compound; space group; system; functional; remark; result
BaSbF5; Pbcm, orthorhombic; gap: G0W0; the Bethe-Salpeter equation (on r2SCAN's bands); -; "binding energy of the lowest singlet exciton by the Bethe-Salpeter equation 1.294 eV; height of the first bright exciton above the lowest singlet 0.000 meV; separation of the lowest singlet from the first that isn't dark 0.000 meV; total oscillator strength of the first bright exciton 0.65 per nm³; best-polarised oscillator strength of the first bright exciton 2.0 per nm³; height of the lowest singlet exciton above the lowest triplet 1409.4 meV"
Ta2WRu; Fm-3m; -; r2SCAN, for the best-conducting or the mean polarisation; above a zero of ε1 at 0.47 eV that is too damped to count; energy of the lowest plasmon for the best-conducting or the mean polarisation 15.90 eV
MgSiAs2; Pna21; -; r²SCAN; -; energy above competing phases -18 meV/atom
K2CN2; C2/m, monoclinic; temperature: 300; Boltzmann equation in the hybrid HSE06; -; mean width of the phonons, as a share of their frequency, at 300 K by the Boltzmann equation in HSE06 8.88 %
CrMoSe2S2; P-6m2, hexagonal; -; r2SCAN+rVV10; -; formation energy -0.76 eV/atom
calcite-type VBO3; R-3c; -; r2SCAN+U; -; bulk modulus 204 GPa
YWN3; C2/c, monoclinic; -; r²SCAN; -; magnetic moment 0.00 μB/atom
Sn8Si4TeSe5S10; P1; (10-1) surface; r²SCAN; -; surface energy 0.09 J/m2